DFT results

| Crystal | Space group | Theory | ε(0) |
|---|---|---|---|
| Cu2HgSiSeS3 | Cm | r2SCAN meta-GGA | 14 |
| Zn5In2Te8 | I-4m2 | r²SCAN and r²SCAN+rVV10 | 12 |